First-principles data

otherwise H-covered diamond(111), reaction C2H2(g) → C2H2* (addition to dangling bonds; one C atom bonds to the bare site) at a bare C atom, a neighbouring C bears H, 0.88 nm² cell
functional: transition-state theory on rev-vdW-DF2//r²SCAN+rVV10
remark: r2SCAN+rVV10 missed its lab check on barriers
log10 r (r in s⁻¹ per free site), from the gas phase at 1 Torr and 700 °C: 3.0
log10 r (r in s⁻¹ per free site), from the gas phase at 1 Torr and 900 °C: 3.1
log10 r (r in s⁻¹ per free site), from the gas phase at 1 Torr and 1100 °C: 3.2

zinc-blende GeSi, copper replacing silicon, each chemical potential set to the energy per atom of the pure element
functional: HSE06
remark: a lower state may be missing; not checked against measurements
formation energy with the Fermi level at midgap: 1.78 eV
favored charge state for the Fermi level at the gap center: -1 e
formation energy (charge +1, Fermi level at VBM): 1.97 eV
formation energy (charge 0, Fermi level at VBM): 2.00 eV
formation energy (charge -1, Fermi level at VBM): 2.33 eV
formation energy (charge -2, Fermi level at VBM): 3.25 eV

dissociation of adsorbed CH3CH2C(O)CCCHCHCH into adsorbed CH3CH2C(O)CCCHCHC and H on Mo(321)
functional: optB88-vdW//rev-vdW-DF2
remark: the same calculation in rev-vdW-DF2 missed its lab check
forward activation barrier from the adsorbed reactant: 0.63 eV

SrTiO3 crystallized in a perovskite lattice, (001) film clamped to the lattice of SrMoO3, space group Ima2, pseudocubic axes a ≤ b, single domain at 0 K and fixed strain
functional: PBEsol
remark: the same calculation in r2SCAN+rVV10 missed its lab check; the cell is polar, so this may be a frozen ferroelectric's response; omits the quantum motion that keeps real SrTiO3 non-polar
smallest eigenvalue of the static dielectric tensor: 50.2
intermediate principal value of the static permittivity tensor: 117
highest principal value of the static permittivity tensor: 145

4H-SiC (P63mc), interstitial K, with the pure elements as reservoirs
functional: rev-vdW-DF2 with HSE06 band edges
remark: a lower state may be missing; not checked against measurements
formation energy with the Fermi level at midgap: 11.60 eV
favored charge state for the Fermi level at the gap center: 1 e

Ti2AlC (P6_3/mmc, No. 194), H_i diffusion, along [001], the slowest diffusion direction, tunneling neglected
functional: r²SCAN + harmonic transition-state theory
remark: not checked against measurements
log₁₀[D(100 °C)/(m² s⁻¹)]: -32.4
log₁₀[D(400 °C)/(m² s⁻¹)]: -20.1
log₁₀[D(800 °C)/(m² s⁻¹)]: -14.5
apparent activation energy of the diffusion coefficient at 400 °C: 2.02 eV
common logarithm of the diffusion frequency factor D₀ in m²/s at 400 °C: -5.0

wz-ZnO, (0001)-oriented film, ε = -3% (biaxial), monodomain
functional: r2SCAN
remark: not checked against measurements
second-order elastic constant C11: 215 GPa
second-order elastic constant C12: 139 GPa
second-order elastic constant C13: 128 GPa
second-order elastic constant C33: 286 GPa
second-order elastic constant C44: 31 GPa

InGaZnO4 (R3m) with [Si_In] = 4.9×10²⁰ cm⁻³ (4% of all In sites), crystalline, Ga and Zn in distinct layers, ordered neutral dopants, lattice constants fixed at pristine r2SCAN values, SOC neglected
functional: r2SCAN
remark: the same calculation in HSE06 missed its lab check
EF − E_VBM: 2.485 eV
upward shift of the absorption onset energy: 0.743 eV
electron optical effective mass: 0.358 m₀
ħω_p: 1.38 eV